We ran DFT (LDA) on the (10-10) surface of hexagonal Ca2Pd (P-62m, no. 189) (13.6 Å film) and found that its DOS within ~0.2 eV of E_F is 0.426 states/eV per atom.

We ran PET-OMat-S (machine-learned potential) on the (11-20) surface of rhombohedral CoPt2Cu (R3m, no. 160) (8.0 Å film) and found that its specific surface energy is 2.08 J m⁻².

When a Fe-for-vanadium substitution in monoclinic Y2VO5 (C2/c, no. 15) (1 in 4) is calculated with HISS, the computed maximum gap around the Fermi energy is 3.418 eV, the computed highest occupied to lowest unoccupied eigenvalue gap is 3.418 eV, the total spin magnetic moment of the cell is 7 μ_B and the largest local spin magnetic moment μ_spin is 3.983 μ_B.

We ran HISS on O substituting for N (site 2 of 6) in HfZrTi4N6 (P3m1) (1 in 24) and found that its DOS within ~0.4 eV of E_F is 0.293 states/eV per atom.

We ran r2SCAN+SOC on the (11-20) surface of trigonal ordered NbW0.5Mo0.5C2 (P3m1, no. 156) (7.4 Å film) (remark: doubtful: it includes the strain energy of another functional's geometry) and found that its specific surface energy is 3.05 J m⁻².

When the (110) surface of cubic MgZrPdCu (F-43m, no. 216) (11.3 Å film) is calculated with PET-OMat-S (machine-learned potential), the specific surface energy is 1.32 J m⁻².

When an In-for-vanadium substitution in tetragonal lanthanum vanadate (I4_1/amd, no. 141) (1 in 6) is calculated with DFT-PBEsol (remark: doubtful: the moment doesn't fit the electron count, so bands are partly filled on this k-mesh), the total spin magnetic moment of the cell is 0.660 μ_B and the largest local spin magnetic moment μ_spin is 0.053 μ_B.

When tetragonal Pt4AuCu (P4/mmm, no. 123) is calculated with PET-OMat-S (machine-learned potential), the lowest zone-centre optic mode frequency (negative when imaginary) is 43.89 cm⁻¹.